Calculated properties

When Be5P2O7F6 (#5) is calculated with GGA-PBE, the magnetization M is 0.0 μB/atom.
When MnRb2GeCl6 (#225) is calculated with r²SCAN, the magnetization M is 0.0 μB/atom.
When NaCaY2F9 (I4/mmm) is calculated with r2SCAN0, the formation energy from the elements is -4.3 eV atom⁻¹.
We ran r²SCAN on zinc cyanamide (ZnCN2) (#122) and found that its theoretical density is 3.35 g/cm³, its signed distance to the hull of all other phases (positive above) is -131 meV atom⁻¹ and its energy of cohesion is 4.81 eV atom⁻¹.
We ran r2SCAN+U on In3PO4 (#146) and found that its calculated band gap is 0.6 eV.
When ThCaF6 (#187) is calculated with PBE0, the formation energy from the elements is -4.1 eV atom⁻¹.
When AuRh3Mn4 (#139) is calculated with r²SCAN, the theoretical density is 10.54 g/cm³, the energy of cohesion is 4.51 eV atom⁻¹ and the density of states at the Fermi energy is 0.61 per eV per atom.
We ran r2SCAN+rVV10 on chromium difluoride (CrF2) (#14) and found that its calculated minimum direct band gap is 1.49 eV.
We ran GGA-PBE on covellite copper monosulfide (#194) and found that its magnetization M is 0.0 μB/atom.
We ran r²SCAN on PtCa (#194) and found that its cell volume per atom is 24 A^3/atom.
We ran r2SCAN+U on Ni7Na13O20 (#2) and found that its theoretical density is 4.27 g/cm³ and its signed distance to the hull of all other phases (positive above) is 64 meV atom⁻¹.
When Sb2Te3 (Pnma) is calculated with r2SCAN+D4, the magnetization M is 0.0 μB/atom.
When BaNaSb (#189) is calculated with BEEF-vdW, the magnetization M is 0.0 μB/atom.
We ran GGA-PBE on FeTa2B2 (#127) and found that its formation energy from the elements is -0.7 eV atom⁻¹.
When AlZnSc6O2 (#225) is calculated with r²SCAN, the formation energy from the elements is -1.5 eV atom⁻¹.
We ran r²SCAN on WYBa2O6 (#225) (remark: the magnetic order is undecided) and found that its magnetization M is 0.0 μB/atom.